1. hcp Ag [P63/mmc], (0001) surface, 7.1 Å film: DFT (PBEsol) electronic DOS in a window of about ±0.2 eV centered on the Fermi energy 0.301 states/eV per atom
2. Al4P2AsSb [R3m], (11-20) surface, 4.1 Å film: DFT-LDA valence band maximum below the vacuum level 5.84 eV
3. ZrCl3 [P63/mcm], V substituting for Zr, 1 in 6: SevenNet-0 (machine-learned potential) (remark: doubtful: it includes the strain energy of another functional's geometry) substitution energy 1.12 eV
4. NaLiCl2 [P4/mmm]: PET-OMat-S (machine-learned potential) volume 20.4 Å3/atom
5. Zr2Fe3Ga [P63/mmc, no. 194], Sn incorporated on the Ga sublattice, 1 out of 6: DFT (r2SCAN) electronic DOS in a window of about ±0.4 eV centered on the Fermi energy 0.601 states/eV per atom, spin polarization near EF -12.33 %, total spin moment ms of the cell 24.55 μB, max. atomic spin moment ms 2.096 μB
6. GdRuPdSi2 [I-4m2], (100) surface, 8.2 Å film: DFT (r2SCAN) magnetic moment per atom 1.47 μB/atom
7. VMoN2(11-20) surface [P-6m2, no. 187], 5.6 Å thick layer: DFT-LDA (remark: doubtful: it includes the strain energy of another functional's geometry) surface formation energy 3.16 J m⁻²
8. indium monoiodide(100) surface [Cmcm, no. 63], 7.1 Å thick layer: DFT (r2SCAN) surface formation energy 0.18 J m⁻²